Computed values

formula & method & energy above the quartz form [kJ/mol per T] \\
\hline
AFI-structured SiO$_{2}$ at a temperature of 355 K and a pressure of 1 bar & PBE-D3(BJ) & 9.4 \\
CAN-type AlPO4 at 324 K and 1 bar & PBE-D3(BJ) & 10.4 \\
GeO$_{2}$ in the laumontite (LAU) framework at 1 bar and 194 K & PBE-D3(BJ) & 13.6 \\